DFT results

formula, symmetry, system, functional, remark, result
monoclinic HfO₂, -, "Si-N pair (Si_Hf–Nᵢ), charge 0, spin 1/2, about C1 symmetry, nucleus: O with 1 Si at 1.85 Å and 3 Hf at 2.21 to 2.49 Å, 2.68 Å from the atom with the most spin", DFT-HSE06, this charge is never the stable one, isotropic ¹⁷O hyperfine coupling a -5.06 MHz; axial ¹⁷O hyperfine coupling b (A∥ = a + 2b) -2.35 MHz; quadrupole coupling eQVzz/h of ¹⁷O -3.07 MHz; field-gradient asymmetry η 0.34; net spin on the atom (in its Voronoi cell) 0.013 electrons; net s spin on the atom (in its PAW sphere) 0.001 electrons
alpha-quartz SiO2, P3221, "N on O's site next to interstitial H, charge +1, spin 1/2, about C1 symmetry, nucleus: O with 2 Si at 1.61 to 1.62 Å, 3.26 Å from the atom with the most spin", DFT-HSE06, -, isotropic ¹⁷O hyperfine coupling a -2.32 MHz; axial ¹⁷O hyperfine coupling b (A∥ = a + 2b) -1.14 MHz; quadrupole coupling eQVzz/h of ¹⁷O -5.23 MHz; field-gradient asymmetry η 0.32; net spin on the atom (in its Voronoi cell) 0.005 electrons; net p spin on the atom (in its PAW sphere) 0.004 electrons
θ-Al2O3, C2/m, "interstitial H, charge 0, spin 1/2, about Cs symmetry, nucleus: O with 1 H at 1.52 Å and 3 Al at 1.78 to 1.92 Å, 1.52 Å from the atom with the most spin", r2SCAN on HSE06 geometries, this charge is never the stable one; in a test radical the isotropic part was over 25% off the all-electron value, isotropic ¹⁷O hyperfine coupling a -144 MHz; axial ¹⁷O hyperfine coupling b (A∥ = a + 2b) -32.4 MHz
bixbyite In₂O₃, -, "Sn-vacancy pair (Sn_In–V_In), charge -1, spin 1/2, on the In site with 6 O at a mean 2.18 Å and the In site with 6 O at a mean 2.19 Å, about C1 symmetry, nucleus: O with 3 In at 2.10 to 2.13 Å, 3.04 Å from the atom with the most spin", DFT-HSE06, this charge is never the stable one, isotropic ¹⁷O hyperfine coupling a -9.65 MHz; axial ¹⁷O hyperfine coupling b (A∥ = a + 2b) -6.73 MHz; quadrupole coupling eQVzz/h of ¹⁷O 3.05 MHz; field-gradient asymmetry η 0.31; net spin on the atom (in its Voronoi cell) 0.038 electrons; net s spin on the atom (in its PAW sphere) 0.002 electrons
wurtzite ZnO, P63mc, "N on O's site next to a vacancy of O, charge +2, spin 1/2, about Cs symmetry, nucleus: O with 4 Zn at 1.94 to 1.97 Å, 3.29 Å from the atom with the most spin, mean of 2 alike", DFT-HSE06, -, isotropic ¹⁷O hyperfine coupling a -0.35 MHz; axial ¹⁷O hyperfine coupling b (A∥ = a + 2b) -2.14 MHz; quadrupole coupling eQVzz/h of ¹⁷O 0.33 MHz; field-gradient asymmetry η 0.71; net spin on the atom (in its Voronoi cell) 0.010 electrons; net p spin on the atom (in its PAW sphere) 0.009 electrons
A-La₂O₃, -, "lanthanum–oxygen divacancy (V_La–V_O), charge -2, spin 1/2, on the O site with 4 La at a mean 2.39 Å, about Cs symmetry, nucleus: O with 4 La at 2.34 to 2.42 Å, 2.34 Å from the atom with the most spin, mean of 2 alike", r2SCAN on HSE06 geometries, in a test radical the isotropic part was over 25% off the all-electron value, isotropic ¹⁷O hyperfine coupling a -3.96 MHz; axial ¹⁷O hyperfine coupling b (A∥ = a + 2b) -1.61 MHz
rutile (TiO₂), -, "Ga atom occupying a Ti lattice site, charge +1, spin 1, about Cs symmetry, nucleus: O with 2 Ti at 1.89 to 1.99 Å and 1 Ga at 1.97 Å, 2.77 Å from the atom with the most spin, mean of 2 alike", PBEsol on HSE06 geometries, -, isotropic ¹⁷O hyperfine coupling a -2.44 MHz; axial ¹⁷O hyperfine coupling b (A∥ = a + 2b) 1.92 MHz; quadrupole coupling eQVzz/h of ¹⁷O -2.60 MHz; net spin on the atom (in its Voronoi cell) 0.045 electrons
indium gallium zinc oxide (InGaZnO₄), P2/m, "Re atom occupying a Ga lattice site, Ga and Zn ordered in rows, charge +3, spin 1/2, about Cs symmetry, nucleus: O with 1 Re at 1.87 Å and 3 In at 2.34 to 2.38 Å, 1.87 Å from the atom with the most spin", r2SCAN on HSE06 geometries, in a test radical the isotropic part was over 25% off the all-electron value, isotropic ¹⁷O hyperfine coupling a -10.8 MHz; axial ¹⁷O hyperfine coupling b (A∥ = a + 2b) -14.6 MHz
monoclinic ZrO2, P21/c, "N on O's site next to interstitial H, charge +1, spin 1/2, on the O site with 3 Zr at a mean 2.09 Å, about C1 symmetry, nucleus: O with 3 Zr at 2.07 to 2.15 Å, 2.67 Å from the atom with the most spin", DD-PBE0 on HSE06 geometries, this charge is never the stable one, isotropic ¹⁷O hyperfine coupling a -3.09 MHz; axial ¹⁷O hyperfine coupling b (A∥ = a + 2b) -3.30 MHz; quadrupole coupling eQVzz/h of ¹⁷O 0.87 MHz; net spin on the atom (in its Voronoi cell) 0.017 electrons
β-Ga₂O₃, -, "Cr atom occupying a Ga lattice site, charge 0, spin 3/2, on the Ga site with 6 O at a mean 2.00 Å, about Cs symmetry, nucleus: O with 2 Ga at 1.83 Å and 1 Cr at 1.96 Å, 1.96 Å from the atom with the most spin", DD-PBE0 on HSE06 geometries, -, isotropic ¹⁷O hyperfine coupling a 3.65 MHz; axial ¹⁷O hyperfine coupling b (A∥ = a + 2b) -1.14 MHz; quadrupole coupling eQVzz/h of ¹⁷O 6.38 MHz; net spin on the atom (in its Voronoi cell) 0.029 electrons
4H-SiC, P6₃mc, "O-vacancy pair (O_C–V_C), 4H polytype, charge +1, spin 1/2, on the hexagonal site of C and the quasi-cubic site of C, about Cs symmetry, nucleus: O with 3 Si at 1.84 to 1.85 Å, part of the defect, 3.71 Å from the atom with the most spin", DD-PBE0 on HSE06 geometries, -, isotropic ¹⁷O hyperfine coupling a 3.54 MHz; axial ¹⁷O hyperfine coupling b (A∥ = a + 2b) 0.23 MHz; quadrupole coupling eQVzz/h of ¹⁷O 6.28 MHz; net spin on the atom (in its Voronoi cell) -0.004 electrons